Calculated properties

When a free-standing (111) film of 5 cation layers cut from polar orthorhombic (Pca21) HfO2 (polar axis c, with 1 H2O taken up on each face per 45 Å² cell) is calculated with r2SCAN+rVV10 (remark: not checked against measurements; includes the effect of the field from its faces' net charge), the slab energy in excess of the bulk crystal and free H2O at 0 K, divided by the total area of both surfaces is 1.131 J/m^2 and the E_rel w.r.t. monoclinic P21/c bulk and H2O(g) at 0 K is 361.8 meV per cation.